Computed values

With r²SCAN on HSE06 geometries, we obtain for a gallium substitutional on silicon paired with a boron substitutional on silicon in 4H-SiC (4H polytype, charge -1, spin 1/2, on the hexagonal site of Si and the hexagonal site of Si, about C1 symmetry, nucleus: C with 1 B at 1.82 Å and 3 Si at 1.88 to 1.89 Å, 2.72 Å from the atom with the most spin) a net spin on the atom (in its Voronoi cell) of 0.112 electrons.

Calculations on a tantalum substitutional on hafnium paired with a lanthanum substitutional on hafnium in ferroelectric orthorhombic HfO₂ (charge -3, spin 1/2, about C1 symmetry, nucleus: Hf with 7 O at 2.05 to 2.20 Å, 3.44 Å from the atom with the most spin) with r²SCAN on HSE06 geometries (remark: the electron may be partly the host's own) yield a net spin on the atom (in its Voronoi cell) of 0.009 electrons.